Crystal & Space group & System & Method & Remark & Result \\
\hline
NiF$_{2}$ surface with (110) orientation & - & reaction Ni* + 2 F* + HCOOH(g) → Ni vacancy + NiF(HCOO)(g) + HF(g) at a top Ni atom (originally bonded to 5 F), simulation cell with a 1.20 nm² cross-section parallel to the surface & RPBE//r2SCAN+rVV10 & r2SCAN+rVV10 missed its lab check on which materials etch & overall reaction energy per atom removed 2.66 eV \\
amorphous ternary oxide containing indium and gallium in a mole ratio of 1 to 2 & - & O atom (bonded to 1 In and 2 Ga at 1.82 to 2.14 Å), quenched, defect-free, sample ID 6 & r2SCAN with semicore states & such values missed their lab check; a learned potential made the glass & quadrupole coupling C_Q of ¹⁷O 4.29 MHz \\
β-Si$_{3}$N$_{4}$ & - & scandium incorporated on the silicon sublattice, charge 0, spin 1/2, about Cs symmetry, nucleus: Sc with 4 N at 1.97 to 2.06 Å, part of the defect, 2.06 Å from the atom with the most spin & DD-PBE0 on HSE06 geometries & transition-metal guests' couplings missed their lab check & isotropic ⁴⁵Sc hyperfine coupling a -19.0 MHz; axial ⁴⁵Sc hyperfine coupling b (A∥ = a + 2b) 2.64 MHz \\
4H-SiC & P63mc & B on Si's site next to Be on Si's site, 4H polytype, charge 0, spin 1/2, on the hexagonal site of Si and the hexagonal site of Si, about C1 symmetry, nucleus: Si with 4 C at 1.87 to 1.90 Å, 1.87 Å from the atom with the most spin & HSE & the cell is far too small for this state; the isotropic part lacks core polarization & isotropic ²⁹Si hyperfine coupling a 11.2 MHz; axial ²⁹Si hyperfine coupling b (A∥ = a + 2b) -0.57 MHz \\
amorphous InGaZnO_x (In/Ga/Zn molar ratio 1/4/1) & - & O atom (bonded to 3 Ga; 3.96 Å from the defect) at interstitial H (charge +1; as a hydroxyl; nearest metals Zn at 2.5 Å, Ga at 2.6 Å, In at 2.6 Å, Ga at 2.8 Å and Ga at 2.8 Å) & r²SCAN & not checked against measurements; a learned potential made the glass; includes a lasting rearrangement of the glass; without the cell's charged background, about 0.2 eV higher per unit of positive charge; with the core hole its sign may differ & initial-state O 1s binding-energy shift (relative to its element's mean in the defect-free film) -0.03 eV; initial-state O 1s binding-energy shift (relative to the same atom without the defect) -0.04 eV \\
bare Ir(111) & - & ordered monolayer of the thiol C11H22S (R-SH → RS* + ½ H2, R = undec-10-enyl), 3.93 molecules per nm², 1 per cell & r2SCAN+rVV10 on rev-vdW-DF2 geometries & not checked against measurements; a thicker slab probably binds a little more strongly & reaction energy per molecule (from the uncoated surface and the gas, negative if favourable) -2.78 eV \\
antiferrodistortive SrTiO$_{3}$ & - & palladium incorporated on the titanium sublattice, charge -2, spin 1, about Ci symmetry, nucleus: Pd with 6 O at 2.12 Å, part of the defect and with the most spin & HSE & some of the distortion may be the host's own & net spin on the atom (in its Voronoi cell) 1.388 electrons; net s spin on the atom (in its PAW sphere) -0.001 electrons; net p spin on the atom (in its PAW sphere) -0.004 electrons; net d spin on the atom (in its PAW sphere) 1.395 electrons \\
bare wurtzite ZnO(10-10) & - & ordered monolayer of the carboxylic acid C13H10O2 (R-COOH → RCOO* + H*, R = biphenyl-4-yl, H* on a surface anion), 3.98 molecules per nm², 2 per cell & rev-vdW-DF2 & not checked against measurements & reaction energy per molecule (from the uncoated surface and the gas, negative if favourable) -2.70 eV; reaction energy per area (from the uncoated surface and the gas, negative if favourable) -10.7 eV/nm² \\
OH-terminated α-cristobalite SiO$_{2}$(101) with 4.9 single Si-OH groups per nm² & - & band of the antisymmetric Si-O stretch of O bonded to two Si (one mode per cell) at the reacting site after the step O-H* + SiMe2(NMe2)2 → O-SiMe(NMe2)2* + CH4, cell covering 1.6 square nanometres & GGA-PBEsol & not checked against measurements; the product may have lower forms & infrared intensity (per cell, field normal to the surface) 300 km/mol \\
bond-breaking step CH$_{3}$CH$_{2}$OH* → CH$_{3}$CH$_{2}$O* + hydrogen adatom on molybdenum (110) with a preadsorbed PF$_{3}$ density of 3.6 nm⁻² & - & 1.12 nm² of surface per periodic cell & harmonic transition-state theory on rev-vdW-DF2 & this method missed its lab check on clean surfaces' barriers & log10 of the forward rate constant in s⁻¹ (200 °C) 11.5; log10 of the forward rate constant in s⁻¹ (300 °C) 11.8; log10 of the forward rate constant in s⁻¹ (400 °C) 12.0; log10 of the backward rate constant in s⁻¹ (300 °C, per site at unit coverages) -1.0 \\
amorphous InGaZnO_x (In/Ga/Zn molar ratio 1/2/1) & - & O atom (bonded to 2 In and 1 Ga; 3.70 Å from the defect) at interstitial H (charge -1; as H on metal; nearest metals Zn at 1.6 Å, Ga at 1.8 Å, Ga at 2.6 Å, Ga at 3.2 Å and In at 3.2 Å) & LAK on r2SCAN geometries & such values missed their lab check; a learned potential made the glass; usually not the lowest form at this charge; includes a lasting rearrangement of the glass & quadrupole coupling C_Q of ¹⁷O 4.77 MHz \\
(001)Ge/GeO$_{2}$ structure & - & Ge atom (bonded to 3 Ge at 2.53 to 2.62 Å; 0.0 Å from the defect's centre; 1.1 Å into the Ge from the interface) at a Ge dangling bond (backed by three Ge) (charge -1; 1.1 Å into the Ge from the interface) in a stack & HSE06 ΔSCF & atoms' shifts narrowly missed their lab check; one small model of the interface & core-level Ge 2p binding-energy shift (relative to the mean line inside the Ge without the defect) -0.92 eV \\
inward diffusion of B at the Co/Si-terminated CoSi2(110) surface & - & 1.2 B atoms/nm², from its most stable site on the surface to that up to 2.15 Å deep & r2SCAN+rVV10 + harmonic transition-state theory on rescaled rev-vdW-DF2 geometries and vibrations & not checked against measurements & log10 of the rate constant in s⁻¹ (200 °C) 7.3; log10 of the rate constant in s⁻¹ (300 °C) 8.3; log10 of the rate constant in s⁻¹ (400 °C) 9.0 \\
HfO2 & Pca21 & Sr on Hf's site, net spin 1 μB at charge +1 and 0 μB at charge 0 & HSE & the same atoms are lower as another defect; such values missed their lab check & effective phonon energy (charge +1, along the +1/0 configuration coordinate) 28 meV; relaxation energy (charge 0, from the geometry of charge +1) 1.46 eV; Huang Rhys factor (charge 0, from the geometry of charge +1) 43; effective phonon energy (charge 0, along the +1/0 configuration coordinate) 30 meV; emission width at 0 K (electron capture at charge +1) 0.60 eV \\
hydroxylated α-Al$_{2}$O$_{3}$(1-102) slab bearing 4.1 terminal and 4.1 bridged OH per square nanometer of surface & - & band of the symmetric Si-C stretch of CH3 bonded to Si (one mode per cell) at the reacting site after the step O-H* + SiMe3(NMe2) → O-SiMe3* + HNMe2, cell covering 1.2 square nanometres & rev-vdW-DF2 & such values missed their lab check in r2SCAN+rVV10; the product may have lower forms & harmonic wavenumber 615 cm-1 \\
bixbyite Y$_{2}$O$_{3}$ & - & complex of a vacancy on the oxygen sublattice and aluminum incorporated on the yttrium sublattice, charge -1, spin 1/2, on the Y site with 6 O at a mean 2.28 Å, about C1 symmetry, nucleus: Y with 5 O at 2.18 to 2.34 Å, 4.12 Å from the atom with the most spin & r2SCAN on HSE06 geometries & hardly checked against measurements for such a metal; the orbital term is left out, and may be large; the isotropic part lacks core polarization & isotropic ⁸⁹Y hyperfine coupling a -78.1 MHz; axial ⁸⁹Y hyperfine coupling b (A∥ = a + 2b) -6.10 MHz \\